Computed values

optB86b-vdW gives an antiparallel bilayer of HfSe2 sliding from AbC AcB to AbC BaC stacking (under a vertical pressure of 8 GPa, sites lettered from the bottom, anions in capitals) (remark: not checked against measurements) a lattice constant (fixed at the monolayer value) of 3.728 Å, a change in electrostatic potential difference across the slab (vacuum above minus vacuum below) of -194.9 mV, a reversible 2D polarisation P⊥ (half the absolute change in perpendicular dipole moment per unit area) of 0.863 pC/m, a 2D stiffness coefficient C11 of a single layer of 73.1 N/m and a 2D stiffness coefficient C12 of a single layer of 13.6 N/m.
harmonic transition-state theory on RPBE//rev-vdW-DF2 gives CH3CCHCCH2* → CH2CCHCCH2* + H* on the Al-terminated RuAl(100) surface a log10(k1/s⁻¹), forward step, T = 200 °C of -3.2, a log10(k1/s⁻¹), forward step, T = 300 °C of -0.6, a log10(k1/s⁻¹), forward step, T = 400 °C of 1.3 and a log10 of the backward rate constant in site⁻¹ s⁻¹ at 300 °C and unit coverages of 5.2.
r2SCAN+rVV10 gives a vacuum-separated Hf0.5Zr0.5O2 (110) slab containing 4 cation planes and constructed from the tetragonal structure (space group P42/nmc) (indexed on a 3.6 × 3.6 × 5.2 Å cell, Hf and Zr in alternate planes, in-plane lattice relaxed, with areas as cut, bare, held to its symmetry) (remark: not checked against measurements; keeps its phase only while its symmetry is held) an avg. bond length (cation layer no. 1 from the surface, top/bottom avg.) of 2.066 Å and an avg. bond length (cation layer no. 2 from the surface, top/bottom avg.) of 2.141 Å.
ωB97M(2)//PBE0-D3(BJ) predicts that the gas-phase reaction YCp2(OEt) → YCp2 + OEt (remark: not checked against measurements) has a BDE_298 of 476.6 kJ/mol.
PBEsol with a finer k-mesh on r2SCAN+rVV10 geometries gives a tetragonal P4mm PbTiO3(001) ferroelectric capacitor with Pt(001) electrodes under short-circuit boundary conditions (17 cation planes thick, ending in PbO, fcc Pt strained to fit the film, abrupt single-domain model, with Ca in place of all the outermost cations at its top interface, polarized toward the top interface) (remark: the same calculation in HSE06 missed its lab check; carriers spilled into the film in r2SCAN+rVV10, so barriers and fields reflect a pinned band edge, not the interface) a conduction-band offset from the electrode Fermi level (P away from the interface) of 0.90 eV, an n-type Schottky barrier with polarisation pointing towards the interface of -0.26 eV, a hole Schottky barrier height with polarization pointing away from the interface of 0.70 eV and a hole barrier Φh at the interface with positive bound polarization charge of 1.86 eV.
HSE06 on r2SCAN geometries gives an In atom (neighbours O at 2.13, 2.20, 2.21, 2.26, 2.26 and 2.33 Å; nearest metal Zn at 3.10 Å; 4.94 Å from the defect) at an O vacancy (charge +1; the missing O was bonded to 3 In and 1 Zn; nearest metals Zn at 2.0 Å, In at 2.1 Å, In at 2.5 Å, In at 3.0 Å and Zn at 3.6 Å) in amorphous phase of In-Ga-Zn-O with 4:2:3 cation stoichiometry (remark: not checked against measurements; a learned potential made the glass; it may ionize in a larger cell; this method's Ga and In couplings were 30 to 70% too small in two measured radicals; the isotropic part lacks core polarization; this form is never the stable one in HSE06) an isotropic hyperfine interaction with the indium-115 nucleus of 204 MHz, a principal hyperfine parameter Aii of ¹¹⁵In (smallest in magnitude) of 200 MHz, a ¹¹⁵In HFCC (intermediate-magnitude principal component) of 200 MHz and a principal value of A(¹¹⁵In) with the largest magnitude of 214 MHz.
HSE06 ΔSCF on r2SCAN geometries predicts that an O atom (neighbours Ga at 1.89 Å (which has 4 O), In at 2.14 Å (5 O), In at 2.24 Å (5 O), In at 2.32 Å (5 O); 2.71 Å from the defect) at interstitial H (charge -1; as H on metal; nearest metals Ga at 1.7 Å, Zn at 2.0 Å, Zn at 2.4 Å, Zn at 2.8 Å and Zn at 3.2 Å) in amorphous phase of In-Ga-Zn-O with 2:1:3 cation stoichiometry (remark: not checked against measurements; a learned potential made the glass; usually not the lowest form at this charge; without the cell's charged background, about 0.2 eV higher per unit of positive charge) has an O 1s core-level binding energy shift relative to the O average in the defect-free film of -0.21 eV.
HSE06-D3(BJ)//r2SCAN+rVV10 gives the reaction O-H* + SiMe3(OEt) → O-SiMe2(OEt)* + CH4 (first ligand exchange) on non-crystalline SiO2 with 4.1 surface OH per nm² (1.45 nm² cell) (remark: not checked against measurements; one patch of a glass that a learned potential made) an adsorption energy before reaction (negative if bound) of -1.16 eV, an overall reaction energy, from separated reactants to separated products of -1.68 eV, an energy of the separated products relative to the separated reactants, at the best site found of -2.20 eV, an energy change from separated reactants to products still adsorbed on the surface of -1.82 eV and a desorption energy of the gas-phase product of 0.14 eV.
r2SCAN+rVV10 predicts that a 2-atom W cluster on Ge(100)-(2×1), with one H on each dimer atom (lowest form found, including any reaction with the surface) (remark: it reacts with the surface, and a lower structure may well be missing) has a shortest W-W bond length in the cluster of 2.39 Å, a shortest adsorbate–H(surface) distance of 1.71 Å, a Q_Bader of the cluster of 2.03 e, a net spin magnetisation of the cluster by Hirshfeld partitioning of 0.0 Bohr magnetons and an energy to detach the cluster from the support with its shape held frozen (positive if bound) of 8.11 eV.
ωB97M-V//ωB97X-D3(BJ) gives the gas-phase ion-pair formation e⁻ + SiCl2(OSiMe3) → SiCl2⁻ + OSiMe3⁺ (rearranged) + e⁻ (remark: not checked against measurements) an Eth (thermochemical, 0 K) of 8.59 eV.
HSE06 gives interstitial H in amorphous In-Ga-Zn oxide (In:Ga:Zn = 1:3:2) (remark: a learned potential made the glass; probably too shallow; leaves out levels buried in the valence band) a SD over sites of the filled KS level of H, q = -1 of 0.20 eV.
transition-state theory on HSE06-D3(BJ)//r2SCAN+rVV10 (no better than guessing on published processes) gives the initial uptake of bis(ethylcyclopentadienyl)ruthenium after the inhibitor aniline (100 Pa; a layer with a one-molecule gap in each cell wherever it stays) on Cu2O(100) with 5.6 bridging OH per nm² (a model of copper's native oxide) versus methylated amorphous SiO2 (a model of SiOCH), with 2.8 Si-CH3 and 1.4 OH per nm² (precursor at 10 Pa) (remark: r2SCAN+rVV10 missed its lab check on sticking probabilities; first steps on ideal surfaces, not a film's selectivity; one patch of a glass that a learned potential made; the limits are for a further step that takes 1 s or no time; the slab may have a lower form; this approach missed its lab check on selectivity; uptake on SiOCH is rough; uptake on oxidised Cu is rough) a lower end of the estimated range of log10 of the oxidised Cu versus SiOCH uptake-rate ratio at 150 °C of 0.9 and a log10(rox-Cu/r_SiOCH) upper bound (150 °C) of 4.2.
ωB97M-V//ωB97X-D3(BJ) gives the gas-phase dissociation NbS⁺ → Nb + S⁺ (remark: not checked against measurements) a ΔE of dissociation at 0 K of 8.43 eV.
rev-vdW-DF2 predicts that the reaction cyclo[CH2CH2CHCHCH]* → CpH* + H* on Al-terminated θ-CuAl2(001) (remark: this method missed its lab check) has a barrier height from the adsorbed reactant to the transition state of 1.09 eV.
ωB97M-V//PBE0-D3(BJ) gives the gas-phase reaction InEtCl2 → InEtCl + Cl (remark: not checked against measurements) a BDE_298 of 384.6 kJ/mol, a ΔG (298 K, 1 bar) of 342 kJ/mol, a ΔG (500 K, 1 bar) of 312 kJ/mol and a ΔG (700 K, 1 bar) of 282 kJ/mol.
transition-state theory on optB88-vdW//r2SCAN+rVV10 predicts that the reaction [C6H17N2Si]* + Hf(NEtMe)4 → NEtMe* + [C6H17N2Si]Hf(NEtMe)3* (Hf(NEtMe)4 = tetrakis(ethylmethylamido)hafnium) at a full inhibitor layer of bis(dimethylamino)dimethylsilane (bound by SiMe2(NMe2)2 → SiC6H17N2* + ½ H2; 1.9 per nm²), less one molecule per cell, on bare Ru(0001) (1.57 nm² cell, gas at 10 Pa) (remark: not checked against measurements; from a constrained structure, not a true saddle; with estimated vibrations) has a log10[k(250 °C)/s⁻¹] for the adsorbed precursor state reacting of -16.3.
HSE06 + Boltzmann transport with a constant mean free path predicts that orthorhombic Ca2 Ge1 In2 Sr1 (space group Cmcm) (r2SCAN structure, axes a < b < c) (remark: the same calculation in r2SCAN missed its lab check; so anisotropic that a polycrystal's value can lie far from the mean) has a 295 K ordinary Hall coeff. (low field, B along a, − for electrons, + for holes) of 52.2 ×10⁻¹⁰ m³/C, an ordinary low-field Hall coefficient RH for B ∥ b at 295 K (negative for electrons) of -3.12 ×10⁻¹⁰ m³/C, a normal Hall coefficient at 295 K in a weak magnetic field parallel to c (negative for n-type conduction) of -7.09 ×10⁻¹⁰ m³/C and an ordinary Hall coefficient R0 in the weak-field limit at 295 K, averaged over directions (negative for electron-like carriers) of 14.0 ×10⁻¹⁰ m³/C.
r2SCAN predicts that C-doped GaAs (F-43m, 6.25% of As sites substituted, 1.4×10²¹ cm⁻³) (periodic array of neutral dopants, at the undoped r2SCAN lattice) (remark: not checked against measurements) has a computed Eg(strained) − Eg(unstrained) for the dopant-induced lattice strain alone of 0.292 eV.
scalar-relativistic r2SCAN gives an isolated pair of neutral Al and Hg atoms (lowest electronic state found, spin-unrestricted) a net number of unpaired spins at a separation of 0.25 Å of 1, a net number of unpaired spins at a separation of 0.3 Å of 1, a net number of unpaired spins at a separation of 0.35 Å of 1, a net number of unpaired spins at a separation of 0.4 Å of 1, a net number of unpaired spins at a separation of 0.45 Å of 1 and a net number of unpaired spins at a separation of 0.5 Å of 1.
ωB97M-V/C-PCM//B3LYP-D4 predicts that Zr silicate Zr-O bond cleavage by HCl (Zr(OH)3-OSi(OH)3 cluster, water as solvent) (3 further explicit waters, etchant at 1 mol/L, its parts already together, a path on which the metal first binds the new group) (remark: this method missed its lab check; the vibrations don't confirm a saddle; includes the metal's uptake of water; the metal may hold too few waters; forms with a further bridge, which can be much lower, were left out) has a ΔG‡ for Zr-O bond cleavage via TS3 measured from the separated reactants at 25 °C of -25.4 kJ/mol.
rev-vdW-DF2 predicts that N2H4* → NH2NH* + H* on Rh(111) precovered with 3.0 CH2CHCH2/nm² (1.01 nm² cell) (remark: not checked against measurements) has a reaction energy E_rxn, non-interacting separate adsorbates of -0.45 eV.
r2SCAN predicts that a free-standing 1.09 nm thick (110) film of cubic Ir (space group Fm-3m) (8 atomic layers) (remark: a lower magnetic state may have been missed; magnetic here, unlike the bulk, perhaps spuriously; functionals differ widely on its moments) has an electronic density of states at the Fermi energy, N(EF) of 1.03 states/(eV atom).
r2SCAN+rVV10 gives the ligand transfer Cl* + Hhfac → hfac* + HCl, which hands hfac to a top Hf atom (originally bonded to 4 O and 3 Cl) on chlorinated m-HfO2(-111) with 9.2 Cl/nm² (1.31 nm² cell) (remark: includes the strain of a crowded layer) a ΔZPE of adsorption before reaction of 0.01 eV.
r2SCAN predicts that nitrogen substituting for oxygen in amorphous indium gallium zinc oxide (In:Ga:Zn = 5:1:6) (at an O site originally bonded to Zn at 1.91 Å, Zn at 1.93 Å, Zn at 1.94 Å, Zn at 1.98 Å) (remark: a learned potential made the glass; not checked against measurements, and a related check on crystals missed; a single hole may be bound too weakly; one site in one model; the holes would rather be in the valence band) has an effective electron–electron correlation energy U of 0.83 eV.